Crystal & Case & Functional & Remark & Result \\
\hline
ZrO$_{2}$ in the polar orthorhombic Pca2_1 structure with Y replacing 12.5% and Si replacing 6.25% of the cations, charge-balanced by vacancies on 3.12% of the O sites & stress-free, one quasi-random Zr26Y4Si2O62 cell & HSE06 on r2SCAN+rVV10 geometries & not checked against measurements & theoretical energy band gap (counting any defect levels) 5.34 eV \\
Y/Ta co-substituted Pca2₁ ZrO$_{2}$ (Y on 6.25% of cation sites, Ta on 6.25% of cation sites) & (001) film at 0% biaxial strain, one quasi-random Zr28Y2Ta2O64 cell & DFT-LDA & not checked against measurements & theoretical energy band gap (counting any defect levels) 3.65 eV \\
polar Pca2₁ phase of HfO$_{2}$ with 6.25 cat.% Sm and compensating vacancies on 1.56% of O sites & stress-free, one quasi-random Hf30Sm2O63 cell, uniform polarization reversal through the tetragonal structure & HSE06 on r2SCAN+rVV10 geometries & the tetragonal structure is distorted; 4f levels left out & theoretical energy band gap (at the transition state) 5.37 eV \\
Hf$_{0.5}$Zr$_{0.5}$O$_{2}$ in the tetragonal P42/nmc structure with Ga replacing 6.25% of the cations, charge-balanced by vacancies on 1.56% of the O sites & clamped to the polar phase's (111) plane at -3% biaxial strain, in its own lowest orientation, one quasi-random Hf15Zr15Ga2O63 cell & HSE06 on r2SCAN+rVV10 geometries & not checked against measurements; the tetragonal cell is distorted, and is tetragonal only on average & theoretical energy band gap (counting any defect levels) 5.68 eV \\
antipolar orthorhombic (Pbca) ZrO$_{2}$ where Ta fills 12.5% and charge-compensating vacancies fill 3.12% of the cation sites & stress-free, one quasi-random Zr27Ta4O64 cell & GGA-PBEsol & not checked against measurements & theoretical energy band gap (counting any defect levels) 3.40 eV \\
tetragonal (P42/nmc) HfO2 with Ba on 6.25% of the cation sites and Mo on 6.25% of the cation sites & stress-free, one quasi-random Hf28Ba2Mo2O64 cell & GGA-PBEsol & not checked against measurements; the tetragonal cell is distorted, and is tetragonal only on average & theoretical energy band gap (counting any defect levels) 2.14 eV \\
Ge-doped antipolar orthorhombic Pbca ZrO$_{2}$ with 3.12% of the cation sites occupied by Ge & stress-free, one quasi-random Zr31GeO64 cell & HSE06 on r2SCAN+rVV10 geometries & not checked against measurements & theoretical energy band gap (counting any defect levels) 5.03 eV \\
Ge-substituted Hf$_{0.5}$Zr$_{0.5}$O$_{2}$ in the antipolar orthorhombic Pbca structure (3.12% of cation sites) with uncompensated vacancies on 3.12% of the O sublattice & stress-free, one quasi-random Zr16Hf15GeO62 cell & HSE06 on r2SCAN+rVV10 geometries & not checked against measurements & theoretical energy band gap (counting any defect levels) 2.16 eV \\
monoclinic (P21/c) Hf0.5Zr0.5O2 with Ti on 6.25% of the cation sites & clamped to the polar phase's (111) plane at 0% biaxial strain, in its own lowest orientation, one quasi-random Hf15Zr15Ti2O64 cell & HSE06 on r2SCAN+rVV10 geometries & not checked against measurements; the monoclinic phase is strongly distorted & theoretical energy band gap (counting any defect levels) 5.01 eV \\
GaN (wurtzite), Lu content 8.33% of cation sites & (0001) film at -2% biaxial strain, one quasi-random Ga44Lu4N48 cell & GGA-PBEsol & the same calculation in HSE06 missed its lab check & theoretical energy band gap (counting any defect levels) 2.03 eV \\
rutile TiO2 with 2 Er for Ti and 1 O vacancy in 12 formula units & lowest arrangement found, stress-free, space group Pm & DD-PBE0 on r2SCAN+rVV10 geometries & not checked against measurements; the rutile cell can't hold a distortion that may lower it; its symmetry isn't settled; 4f levels left out & theoretical energy band gap 3.55 eV \\
5-layer stack of WS2 in AbA BcB CaC AcA CaC stacking & sites lettered from the bottom, anions in capitals & HSE06 on r2SCAN+rVV10 geometries & not checked against measurements & theoretical energy band gap 1.65 eV \\